Formula & Symmetry & Case & Method & Remark & Result \\
\hline
amorphous InGaZnO4 (cooled at 270 K/ps) & - & Zn atom (bonded to 4 O; 3.87 Å from the defect) at an O vacancy (charge 0; the missing O was bonded to 1 In, 2 Ga and 1 Zn; nearest metals In at 1.2 Å, Ga at 1.7 Å, Ga at 2.3 Å, Zn at 2.6 Å and In at 3.6 Å) & r2SCAN & not checked against measurements; a learned potential made the glass; with the core hole its sign may differ & initial-state Zn 1s binding energy relative to the average for zinc in the defect-free film -0.03 eV; Zn 1s BE shift (initial state only, same atom, defective minus pristine) 0.11 eV \\
atomic H adsorbed on Ru(0001) precovered with 1.3 PhEt per nm² & - & 1.59 nm² cell, PhEt: ethylbenzene & optB88-vdW//rev-vdW-DF2 & the same calculation in rev-vdW-DF2 missed its lab check on clean surfaces; the clean surface's cell may differ in width & adsorption energy difference from the bare surface (positive if weaker) 0.03 eV \\
β-Ga2O3 & C2/m & interstitial Zn & DD-RSH-CAM & - & shortest Zn–O separation, defect charge +2 1.83 Å \\
a-HfO$_{2}$ (6.7 OH/nm²) & - & reaction O-H* + HfCp2Cl2 → O-Hf(C5H5)Cl2* + CpH (HfCp2Cl2 = dichlorobis(cyclopentadienyl)hafnium) at a full inhibitor layer of acetic acid (bound by AcOH + OH* → C2H3O2* + H2O; 6.7 per nm²), less one molecule per cell,, 1.19 nm² cell, gas at 10 Pa & transition-state theory on rev-vdW-DF2//r²SCAN+rVV10 & not checked against measurements; a surface atom is drawn up, over an unknown barrier; from a constrained structure, not a true saddle; one patch of a glass that a learned potential made; the true top may be higher; with estimated vibrations & Arrhenius activation energy of the reaction from the adsorbed state at 250 °C 1.62 eV; base-10 logarithm of the unimolecular rate constant from the adsorbed state in s⁻¹ at 250 °C -4.0; log10 of the backward rate constant (s⁻¹) at 250 °C -3.7; lg of the reactive collision probability at the surface at 250 °C -16.2 \\
gaseous WCl3Br & - & name: bromotrichlorotungsten & PBE0-D3(BJ)//ωB97X-D3(BJ) & not checked against measurements & vertical ionization energy 8.24 eV; ionization energy (adiabatic) 8.01 eV; EA_vert 1.61 eV; adiabatic EA 2.16 eV; vertical photodetachment energy of the anion 2.80 eV \\
Hf$_{0.5}$Zr$_{0.5}$O$_{2}$ in the orthorhombic Pbcn structure with 12.5% Al and 12.5% Ta substitution on the cation sublattice & - & stress-free, one quasi-random Hf12Zr12Al4Ta4O64 cell & PBEsol & not checked against measurements & shortest pseudocubic lattice parameter 4.861 Å; pseudocubic lattice parameter b$_{pc}$, with a$_{pc}$ ≤ b$_{pc}$ ≤ c$_{pc}$ 5.119 Å; largest of the three pseudocubic cell lengths 5.631 Å \\
amorphous In-Ga-Zn oxide (In:Ga:Zn = 5:1:6) & - & O atom (bonded to 2 In and 2 Zn; 3.79 Å from the defect) at interstitial H (charge -1; as a hydroxyl; nearest metals Zn at 2.4 Å, Zn at 2.5 Å, In at 2.7 Å, Zn at 2.9 Å and Zn at 3.3 Å) & LAK on r²SCAN geometries & such values missed their lab check; a learned potential made the glass; it may ionize in a larger cell; metals trap two of the electrons, and in HSE06 such forms are almost never as stable as charge +1 & ¹⁷O C_Q -1.29 MHz \\
product complex of the gas-phase reaction Hf(N(CH3)2)3Cp + HOSiH2OSiH2OH → Hf(OSiH2OSiH2OH)(N(CH3)2)2Cp + HN(CH3)2 & - & singlet; second reactant: a molecular model of a pair of neighbouring silanols; surface modeled: silica & r²SCAN-D4//ωB97X-D3(BJ) & not checked against measurements & enthalpy minus the summed enthalpies of the isolated reactants, all at 298 K -178.0 kJ/mol \\
gas-phase reaction Ta(NtBu)(NMe2)3 + H2O → Ta(NtBu)(NMe2)2(OH) + HNMe2 & - & - & r²SCAN-D4//PBE0-D3(BJ) & not checked against measurements & reaction enthalpy at 298 K -49.1 kJ/mol \\
a-SiO$_{2}$ (4.1 OH/nm²) & - & C atom (in C3H7Cl2Si; bonded to 2 H and 2 C) of the adsorbed product of the step O-H* + Si(nPr)Cl3 → O-Si(nPr)Cl2* + HCl, coverage 0.69 per nm² & HSE06 ΔSCF on r²SCAN+rVV10 geometries & not checked against measurements; one small patch, and a learned potential made the glass; the surface is metastable, as it has a lower form; the product may have lower forms & core-level C 1s binding-energy shift (relative to C bonded to 2 H and 2 C in gaseous Si(nPr)Cl3) -0.53 eV \\
tin-doped InAs (F-43m) with a dopant concentration of 6.6×10²⁰ atoms/cm³ (3.7% of the indium replaced) & - & periodic array of neutral dopants, at the undoped r2SCAN+rVV10 lattice, no spin-orbit coupling & TASK on r²SCAN geometries & not checked against measurements & VBM shift upon doping, with host-core alignment -0.041 eV; valence-band-edge spectral weight after doping 99 %; projection of the VBM state onto Sn 0.6 %; ΔE$_{CBM}$ (doped minus undoped, host cores aligned) -0.152 eV; spectral weight P$_{Km}$(k) of the conduction band edge state 92 %; Sn-projected weight of the conduction-band edge 5.3 % \\
clean Rh(111) surface & - & O atom (bonded to H and C, and to Rh of the surface) of intact adsorbed iPrOH, coverage 1.01 per nm² & r²SCAN on r²SCAN+rVV10 geometries & - & Bader atomic charge q(O) in the electronic ground state -1.15 e; O Bader charge (core-hole state, incl. hole charge) -0.83 e; core-hole-induced increase in the adsorbate's Bader electron count (overestimates CT) 0.42 \\
bare Cu(111) surface & - & ordered monolayer of the thiol C11H25NS (R-SH → RS* + ½ H2, R = 11-aminoundecyl) & BEEF-vdW on rev-vdW-DF2 geometries & this kind of calculation missed its lab check; without the metal adatoms that real thiolates bind & surface density that minimises the energy per adsorbed molecule (3.64, 4.55 and 5.21 compared) 4.55 molecules/nm² \\
cobalt difluoride & #136 & - & r²SCAN+rVV10//rev-vdW-DF2 & not checked against measurements; open d shells are described poorly without a U & ΔH$_{f}$(298 K) from Co(s) and F$_{2}$(g, 1 bar), harmonic approximation -2.292 eV atom⁻¹ \\
amorphous Si3N4 with 4.3 NH2 and 4.3 NH per nm² & - & reaction N-H* + IiPr → N* and (IiPr·H)* (IiPr = 1,3-diisopropylimidazol-2-ylidene), 2.33 nm² cell, gas at 10 Pa & transition-state theory on optB88-vdW//r²SCAN+rVV10 & r2SCAN+rVV10 missed its lab check on sticking probabilities; its edge-sharing tetrahedra may be unusually reactive; one patch of a glass that a learned potential made; the slab has a lower form & Arrhenius activation energy of the reaction from the adsorbed state at 250 °C 0.40 eV; base-10 logarithm of the unimolecular rate constant from the adsorbed state in s⁻¹ at 250 °C 8.4; log10 of the backward rate constant (s⁻¹) at 250 °C 11.8; log10 of the forward turnover frequency in s⁻¹ at 250 °C, neglecting the reverse reaction 4.3 \\
wurtzite-phase GaN in which 4.17% vacancies on the cation sublattice are compensated by 4.17% vacancies on the nitrogen sublattice & - & stress-free, Ga46N46 cell & r²SCAN+rVV10 & not checked against measurements & longitudinal bulk acoustic wave velocity along the c axis, open circuit 7.56 km/s \\
gaseous SnF3Cl⁻ & - & doublet, anion of: chlorotrifluorotin & ωB97X-D3(BJ) & - & zero-point energy E$_{ZP}$ 0.158 eV; lowest harmonic vibrational wavenumber 64 cm^-1; ω$_{max}$ (harmonic) 566 cm^-1 \\
the reaction CHNH2* → CNH2* + H* on Sc/Si-terminated ScSi(010) (axes c < a < b) & - & - & harmonic transition-state theory on r²SCAN+rVV10//rev-vdW-DF2 & the same calculation in rev-vdW-DF2 missed its lab check on barriers; the program warned about an electronic state & log10 of the forward rate constant in s⁻¹ at 200 °C 3.8; log10 of the forward rate constant in s⁻¹ at 300 °C 5.4; log10 of the forward rate constant in s⁻¹ at 400 °C 6.6; log10 k$_{b}$ (s⁻¹ per site, unit coverages) at 300 °C 4.3 \\
tetragonal (P42/nmc) HfO2 with Ce on 12.5% of the cation sites, with the dopants filling adjacent cation planes in turn, normal to the polar phase's c axis & - & stress-free, Hf28Ce4O64 cell & PBEsol & not checked against measurements; the tetragonal cell is distorted, and is tetragonal only on average & theoretical bandgap energy (counting any defect levels) 2.01 eV \\
gas-phase insertion pathway from SiH(CH$_{3}$)$_{3}$ + SiH$_{2}$ to CH$_{3}$SiH$_{2}$SiH(CH$_{3}$)CH$_{3}$ & - & - & PW6B95-D3(BJ)//ωB97X-D3(BJ) & - & enthalpy of reaction at 298 K -223.2 kJ/mol \\
gaseous ZrEtCl⁻ & - & doublet, anion of: chloro(ethyl)zirconium & r²SCAN-D4//ωB97X-D3(BJ) & - & electronic energy difference E(quartet) − E(doublet) 0.08 eV \\
near-interface V_O, monoclinic HfO$_{2}$(001) on amorphous SiO$_{2}$ & - & 3.4 Å into the monoclinic HfO2 from interface 1, at a site bonded to 3 Hf & HSE06 & one site in one model; a metastable level; this method missed its lab check & (0/-1) charge transition level above the VBM of monoclinic HfO$_{2}$ 5.44 eV; thermodynamic transition level (0/-1) below the monoclinic HfO$_{2}$ CBM 0.24 eV; ε(0/-1) − E$_{VBM}$, a-SiO$_{2}$ 6.00 eV; separation between the amorphous SiO$_{2}$ conduction-band edge and the 0/-1 trap level, E$_{C}$ − E$_{t}$ 1.48 eV; (-1/-2) charge transition level above the VBM of monoclinic HfO$_{2}$ 5.18 eV; thermodynamic transition level (-1/-2) below the monoclinic HfO$_{2}$ CBM 0.50 eV \\
a-In–Ga–Zn–O with cation ratio In:Ga:Zn = 1:1:2 & - & O atom (neighbours Zn at 1.93 Å (which has 4 O), In at 2.08 Å (5 O), In at 2.17 Å (6 O); 3.85 Å from the defect) at an O vacancy holding two H (charge 0; as two H on metals; the missing O was bonded to 3 In and 1 Zn; nearest metals In at 2.1 Å, Zn at 2.3 Å, In at 2.5 Å, In at 2.6 Å and Zn at 3.4 Å) & r2SCAN & not checked against measurements; a learned potential made the glass; includes a lasting rearrangement of the glass; with the core hole its sign may differ & initial-state O 1s binding energy relative to the average for oxygen in the defect-free film -0.59 eV; O 1s BE shift (initial state only, same atom, defective minus pristine) -0.57 eV \\
amorphous In-Ga-Zn oxide (In:Ga:Zn = 2:1:2) & - & O atom (neighbours Zn at 1.99 Å (which has 4 O), In at 2.05 Å (4 O), In at 2.12 Å (5 O), Zn at 2.12 Å (4 O); 3.0 Å from the defect) at an O vacancy (charge 0; the missing O was bonded to 1 In, 1 Ga and 1 Zn; nearest metals Ga at 1.6 Å, Zn at 1.6 Å, In at 2.0 Å, In at 3.5 Å and Ga at 3.6 Å), 1 eV broadening, energy scale calibrated to ZnO's measured peak & r²SCAN with a full core hole & not checked against measurements; a learned potential made the glass & absolute height of the 1st of 2 peaks in the oxygen K-edge absorption spectrum 0.80 Mb; maximum cross-section σ$_{max}$ of O K-edge absorption peak 2 of 2 0.74 Mb \\
the reaction SiHCl* → SiH* + Cl* on Si-terminated CoSi2(111) & - & - & RPBE//rev-vdW-DF2 & not checked against measurements & ΔE of reaction with adsorbates at infinite separation 0.05 eV \\
clean RuAl(110) surface & - & C atom (bonded to 3 H and C; one of 2 alike) of intact adsorbed SiH3(NEt2), coverage 1.00 per nm² & r²SCAN ΔSCF on r²SCAN+rVV10 geometries & its lab check passed, but had no case like this; at best metastable, as a reacted form is lower & C 1s core-electron binding energy (CEBE) from E$_{F}$ on a scale anchored to one measured line 284.88 eV \\
gas-phase dissociative ionization e⁻ + Ru(allyl)2(cod) → Ru(allyl)(cod)⁺ + allyl + 2 e⁻ & - & cod: 1,5-cyclooctadiene & PBE0-D3(BJ)//ωB97X-D3(BJ) & not checked against measurements & thermochemical onset at 0 K 8.47 eV \\
VRh3 & Pm-3m & - & r2SCAN & not checked against measurements & fraction of the total Fermi surface area in closed hole pockets 53 %; relative Fermi surface area of closed electron-like pockets 48 % \\
Au$_{2}$Sr & #74 & r2SCAN structure, axes a < b < c & r²SCAN with spin–orbit coupling + Boltzmann transport with a constant relaxation time & the same calculation in r2SCAN missed its lab check on Hall coefficients for a constant mean free path & ordinary R$_{H}$ (B ∥ a, B → 0, 295 K) -3.74 ×10⁻¹⁰ m³/C; weak-field ordinary Hall coefficient at 295 K with the magnetic field along the b axis -0.436 ×10⁻¹⁰ m³/C; low-field ordinary R$_{H}$ (295 K, H ∥ c) -2.85 ×10⁻¹⁰ m³/C; orientationally averaged weak-field ordinary Hall coefficient at 295 K -2.34 ×10⁻¹⁰ m³/C \\
a-In–Ga–Zn–O with cation ratio In:Ga:Zn = 3:1:1 & - & H atom (of a hydroxyl; nearest O at 0.983 and 1.73 Å; its O has In at 2.07 Å (which has 5 O), In at 2.26 Å (7 O)) at interstitial H (charge -1; as a hydroxyl; nearest metals In at 2.4 Å, In at 2.5 Å, In at 2.9 Å, Ga at 2.9 Å and Ga at 3.3 Å) & LAK on r²SCAN geometries & such values missed their lab check, which had only other elements; a learned potential made the glass; metals trap two of the electrons, and in HSE06 such forms are almost never as stable as charge +1 & ²H quadrupole coupling constant C_Q 0.238 MHz; η (EFG) 0.11 \\
4H-carborundum & - & B substituting for C complexed with N substituting for C (BC–NC), 4H polytype, charge 0, on the C site with 4 Si at 1.89 Å and the C site with 4 Si at 1.88 to 1.90 Å, atom: N with 4 Si at 1.88 to 1.95 Å, part of the defect & r2SCAN & - & ground-state q$_{Bader}$(N) -2.30 e \\
clean Ge(001)-(2×1) surface & - & reaction AsH3(g) → AsH2* + H* (dissociative adsorption; AsH2 goes to the Ge atom and H to the Sn atom) at the two atoms of one dimer (bare Ge and bare Sn), 2.56 nm² cell & rev-vdW-DF2//r²SCAN+rVV10 & not checked against measurements & E$_{ads}$ of the unreacted molecule (negative = bound) -0.65 eV; reaction energy from separated reactants to product -1.04 eV \\